Calculated properties

Measurements on Si (Fd-3m) find a zone-centre TO phonon of 521 cm⁻¹ (diamond, single crystal, unstressed, Raman) and a zone-centre LO phonon of 520 cm⁻¹ (diamond, degenerate with TO, Raman). HSEsol gives diamond cubic Si (Fd-3m) a TO phonon at Γ of 532 cm⁻¹ and a LO phonon at Γ of 532 cm⁻¹.